DFT results

Crystal & Case & Functional & Remark & Core-level Mo 3d5/2 binding energy (from the Fermi level, calibrated to one measured line) [eV] & Core-level Mo 3d5/2 binding-energy shift (relative to the substrate's own line) [eV] \\
\hline
bare Mo(110) & surface Mo atom (bonded to 10 Mo, and to O and S of the adsorbate; 0.1 Å above the adsorbate-free surface's top heavy atom) beside reacted MeSO3H (split into CH3OS (on Mo), O (on Mo) and OH (on Mo)), coverage 0.89 per nm² & PBEsol ΔSCF on r2SCAN+rVV10 geometries & its lab check passed, but had no case like this; other products may be lower & 227.91 & 0.01 \\